Calculated properties

hexagonal ZrO (space group P-62m), Zn substituting for Zr (6-fold site), 1 in 18 by HSE06 -> substitution energy E_sub 4.34 eV
monoclinic Li₂TaO₃(010) (space group C2/m, monoclinic), 13.2 Å film by WC (remark: doubtful: it includes the strain energy of another functional's geometry) -> specific surface energy 1.88 J/m²
cubic Na₃NbSe₄ (space group I-43m, cubic) by HSE06 -> lattice constant a 7.481 Å, theoretical density 3.790 g/cc, average distance from each atom to its closest neighbor 2.652 Å, shortest interatomic distance 2.405 Å
Ca2LaRh (space group Cmcm), (110) surface, 11.2 Å film by r2SCAN+SOC (remark: doubtful: it includes the strain energy of another functional's geometry) -> specific surface energy 0.83 J/m²
monoclinic CdAl₄AsP₃S (space group Pm, monoclinic) by MS0 (remark: doubtful: it includes the strain energy of another functional's geometry) -> energy relative to the composition-weighted average of CdAl₄P₄S and CdAl₄As₄S in their R3m forms 2.290 meV per atom
HgTlInPbBr4 (space group Cm) by PBEsol+D3(BJ) (remark: doubtful: it relaxed to a cell whose proportions differ from the given one's by over 8%) -> cell volume per atom 29.6 Å³ per atom
anti-ReO3 Cu₃N, Ti on the Cu site, 1 in 24 by LDA (remark: doubtful) -> substitution energy E_sub -0.35 eV
Ni3Ga2Al (space group P-3m1), (11-20) surface, 8.1 Å film by r2SCAN -> near-Fermi-level density of states (DOS, window half-width ≈ 0.2 eV) 0.494 states/eV per atom